DFT results

According to r²SCAN+rVV10, a gain peak (mostly the symmetric C-H stretch of CH3 bonded to N) in the infrared difference spectrum (after less before, reacting groups only, field normal to the surface, 20 cm-1 line width) of the step SiMe3(NMe2) → SiMe3* + NMe2* on bare Cu(100) (1.0 nm² cell) (remark: such values missed their lab check in r2SCAN+rVV10; the product may have lower forms) has a harmonic normal-mode frequency of 2885 cm⁻¹.